{"formula": "In5As4Sb", "sg": "R3m", "case": "under an applied pressure of 2 GPa", "xc": "r2SCAN0", "calculated electronic band gap [eV]": 0.85}